Calculated properties

- amorphous indium-gallium oxide (1:2 In:Ga), O atom (bonded to 3 Ga; 3.69 Å from the defect) at an O vacancy with one H 3.4 Å away (charge +1; as H on metal; the missing O was bonded to 1 In and 3 Ga; the metals nearest to the vacant site are Ga at 1.8 Å, Ga at 2.0 Å, Ga at 2.2 Å, In at 2.7 Å and Ga at 3.3 Å): HSE06 on r²SCAN geometries (remark: such values missed their lab check; a learned potential made the glass) C_Q (e²qQ/h) of ¹⁷O 5.44 MHz
- amorphous indium-zinc oxide (1:3 In:Zn), O atom (bonded to 4 Zn; 2.95 Å from the defect) at interstitial H (charge +1; as a hydroxyl; nearest metals Zn at 2.4 Å, Zn at 2.5 Å, Zn at 2.7 Å, In at 2.8 Å and Zn at 3.0 Å): r2SCAN meta-GGA (remark: such values missed their lab check; a learned potential made the glass) C_Q (e²qQ/h) of ¹⁷O -2.20 MHz, η (EFG) 0.35
- amorphous indium-gallium oxide (3:1 In:Ga), O atom (bonded to 3 In and 1 Ga; 3.86 Å from the defect) at an O vacancy (charge +2; the missing O was bonded to 2 In and 1 Ga; nearest metals Ga at 2.0 Å, In at 2.5 Å, In at 3.0 Å, In at 3.2 Å and Ga at 3.4 Å): HSE06 on r²SCAN geometries (remark: such values missed their lab check; a learned potential made the glass; includes a lasting rearrangement of the glass) C_Q (e²qQ/h) of ¹⁷O 2.79 MHz
- amorphous In-Ga-Zn oxide (In:Ga:Zn = 4:2:3), O atom (bonded to 2 In and 1 Ga; 3.09 Å from the defect) at an O vacancy holding one H (charge -1; as H on metal; the missing O was bonded to 1 In, 1 Ga and 1 Zn; nearest metals Ga at 1.8 Å, Zn at 2.5 Å, In at 2.6 Å, Zn at 3.0 Å and In at 3.5 Å): LAK on r²SCAN geometries (remark: such values missed their lab check; a learned potential made the glass; it may ionize in a larger cell; metals trap two of the electrons, and in HSE06 such forms are almost never as stable as charge +1) C_Q (e²qQ/h) of ¹⁷O 4.31 MHz